Computed values

amorphous ternary oxide containing gallium and zinc in a mole ratio of 5 to 1, Ga atom (bonded to 4 O; 3.98 Å from the defect) at interstitial H (charge -1; as a hydroxyl; nearest metals Zn at 2.3 Å, Ga at 2.3 Å, Ga at 2.4 Å, Ga at 2.7 Å and Ga at 3.0 Å) / DFT-r2SCAN (remark: such values missed their lab check; a learned potential made the glass; metals trap two of the electrons; includes a lasting rearrangement of the glass) / nuclear quadrupole coupling constant C_Q of ⁷¹Ga: -18.8 MHz / asymmetry ηQ of the quadrupole coupling tensor: 0.85
amorphous ternary oxide containing indium and gallium in a mole ratio of 1 to 5, Ga atom (bonded to 4 O; to 5 O without the defect; 3.94 Å from the defect) at an O vacancy holding one H (charge +1; as H on metal; the missing O was bonded to 1 In and 2 Ga; nearest metals Ga at 1.7 Å, In at 2.2 Å, Ga at 2.8 Å, Ga at 3.0 Å and Ga at 3.3 Å) / HSE06 on r2SCAN geometries (remark: such values missed their lab check; a learned potential made the glass; includes a lasting rearrangement of the glass) / nuclear quadrupole coupling constant C_Q of ⁷¹Ga: 20.5 MHz